Simulation summary

gallium on the hafnium site near the interface of a-HfO2 on a-In3GaZn2O8, 6-coordinated site (all O) in amorphous HfO2, 1.2 Å away from interface 2 by DFT-r2SCAN (remark: one site in one model; shallow levels aren't counted) -> equilibrium charge state for E_F = E_VBM of a-In3GaZn2O8 1 e, stable charge q with the Fermi energy at the amorphous In3GaZn2O8 conduction-band edge -1 e